Calculated properties

Q: What does dielectric-dependent r²SCAN hybrid on r²SCAN geometries give for Ti on Si's site at the 30° Shockley partial in Si [Fd-3m] (Burgers vector 1/6⟨112⟩, line along ⟨110⟩, glide plane (111), core structure: glide set, with its core atoms paired along the line, one defect per 15.4 Å of line) (remark: the same calculation in r2SCAN missed its lab check)?
A: The binding energy to the dislocation in charge state 0 (positive = attractive) is 0.97 eV.

Task: estimate the r2SCAN result for Mg_Ga substitutional defect at a 90° Shockley partial with Ga core in GaAs [#216] (Burgers vector 1/6⟨112⟩, line along ⟨110⟩, glide plane (111), core structure: glide set, with the double-period reconstruction, one defect per 16.0 Å of line) (remark: this method missed its lab check in Si; includes the potential of a charged line, which depends on the cell).
Answer: defect–dislocation binding energy at midgap E_F, q = +1 at the core and q = -1 in the bulk, positive for attraction 0.24 eV and binding energy to the dislocation in charge state -1 (positive = attractive) 0.23 eV